amorphous Si2N2O with 1.7 NH2, 3.4 OH and 3.4 NH per nm², I atom (bonded to Hf; accepting an H bond from N; one of 3 alike) of intact adsorbed HfI4, coverage 0.85 per nm²; PBEsol ΔSCF on r²SCAN+rVV10 geometries (remark: its lab check passed, but had no case like this; one small patch, and a learned potential made the glass; the surface is metastable, as it has a lower form; a bond of the surface opens); core-level I 3d5/2 binding energy (from the vacuum level of the adsorbate-free surface, calibrated to one measured line): 623.82 eV